CsNa5As2 (Immm)
functional: r2SCAN0
average volume per atom: 32.9 A^3/atom

C4H6Cl10Ge4 (P-1, #2), uniaxial strain ε = +1% along [010]
functional: HISS
theoretical min. direct gap: 6.012 eV

Zr6AlSi (P-6m2, #187)
functional: PBEsol
reflectance at 589 nm: 57.94 %
refractive index at 589 nm: 3.437
imaginary part of the refractive index at 589 nm: 3.606
refractive index at 193 nm: 1.444
imaginary part of the refractive index at 193 nm: 2.514

RuCoNi2Si8 (R-3m, #166), uniaxial strain ε = -3% along [1-100]
functional: GFN1-xTB (tight binding)
average volume per atom: 14.9 A^3/atom

MoSn3S8 (P3m1, #156)
functional: LDA
DOS within ~0.4 eV of EF: 0.230 states/eV per atom

CdSbO2Cl (C2/m, #12)
functional: HSE06
theoretical min. direct gap: 3.278 eV

Mg2GeSiO6 (Cc, #9), uniaxial strain ε = -2.4% along [001]
functional: PBEsol
average volume per atom: 10.4 A^3/atom

La2Y2Ge2O (I4/mmm, #139)
functional: HSE06
enthalpy of formation: -1.54 eV atom⁻¹

In5N3PAs (R3m, #160)
functional: LDA
remark: doubtful
DOS within ~0.2 eV of EF: 0.092 states/eV per atom

LaCo2SiN (Cmcm, #63), constrained to the LaMn2SiN lattice
functional: PBEsol+DMFT
largest persistent d-electron local moment in the paramagnet: 0.600 μB
maximum equal-time d-shell moment: 1.600 μB
effective mass enhancement: 1.901

C8H2Cl4O4 (C2/m, #12)
functional: vdW-DF2
remark: doubtful
CBM effective mass: 2.39 m_0

Ta2TiWCo8 (P-4m2), at 6 GPa
functional: LDA
DOS within ~0.4 eV of EF: 1.556 states/eV per atom
spin polarization P close to the Fermi level: -1.15 %
largest local spin magnetic moment μ_spin: 0.045 μB

Cd5SnS5Se (P3m1, #156), constrained to the Pb5SnS5Se lattice
functional: HSE12
theoretical band gap: 1.12 eV

ZrPdAuIn (F-43m, #216), (111) plane strained biaxially by +2%, remaining dimensions unchanged
functional: MACE-MPA-0 (machine-learned potential)
strain-induced change in total energy: 12.12 meV per atom
average in-plane stress (tensile positive): 4.846 GPa

Sc2MnNi (P4/mmm)
functional: PBEsol
average volume per atom: 15.5 A^3/atom

TaTi3C2Al2 (Pmm2, #25)
functional: PBEsol
average volume per atom: 14.4 A^3/atom